PBEsol gives PtCu5 [P4/mmm] a N(E) within ~0.4 eV of E_F of 0.397 states/eV per atom.
optPBE-vdW predicts that the point defect Pd_Ag in Au5AgGa2 [I4/mcm] (1/4 substitution) has a N(E) within ~0.4 eV of E_F of 0.274 states/eV per atom.
PBEsol gives the TaMo3(100) surface [C2/m] (4.7 Å thick film) a N(E) within ~0.2 eV of E_F of 1.259 states/eV per atom.
HISS predicts that the V5Ru6Zn(010) surface [Cmmm] (6.3 Å thick film) has a computed bandgap of 0.0 eV.
HSE06 gives the point defect Zn_In in In2Ga2PAs3 [Cmm2] (1/8 substitution) a computed largest gap near E_F of 0.880 eV and a computed ε(lowest unoccupied) − ε(highest occupied) of 0.000 eV.
PET-OMat-S (machine-learned potential) gives the point defect V_Ag^0 (site 3 of 3) in La4Pd2Ag5 [P-1] (33-site supercell, all Δμ = 0 relative to the elemental phases) a formation enthalpy of 0.5 eV.
PBEsol gives BaPdTe [Fdd2] a volume per atom of 28 A^3/atom.
Experimentally, ZnTe (F-43m) has an ionisation energy of 5.79 eV. HSE06 predicts that the (100) surface plane of zinc telluride (ZnTe) [Pmmn] (8.6 Å thick film) has an ionization energy of 5.9 eV.